Simulation summary

With HSE06, we obtain for Ge on Si's site next to Mg on Si's site in 4H-SiC [P63mc] (on the hexagonal site of Si and the quasi-cubic site of Si, net spin 3 μB at charge +1 and 2 μB at charge 0) (remark: the pair isn't bound at some charges) a ΔQ (+1/0) of 0.76 amu^½ Å and a peak atomic displacement for the +1/0 charge-state pair of 0.06 Å.
With HSE06, we obtain for a Mo dopant on an Al site (MoAl) in wurtzite aluminium nitride (net spin 2 μB at charge +1 and 1 μB at charge 0) (remark: the spin is unsure) a ΔQ (+1/0) of 1.90 amu^½ Å and a peak atomic displacement for the +1/0 charge-state pair of 0.17 Å.